First-principles data

CaLa$_{2}$O$_{6}$Pb [R$\bar{3}$, no. 148] | DFT (PBEsol) | volume 15.4 Å³ per atom